Computed values

Cu2S4TiTl2 (P42/mcm) by r2SCAN => Tl 6s orbital occupancy per atom 1.9, occupied Tl 6s band center relative to the valence band maximum -4.87 eV, Tl 6p orbital occupancy per atom 0.9, Cu 3d orbital occupancy per atom 9.7, occupied Cu 3d band center relative to the valence band maximum -2.06 eV, Ti 3d orbital occupancy per atom 2.9
C2Cl2O4Pb2 (C2/m) by HSE06 => calculated minimum direct band gap 4.37 eV, calculated band gap in the presence of spin-orbit coupling 4.10 eV, calculated direct band gap with SOC 4.10 eV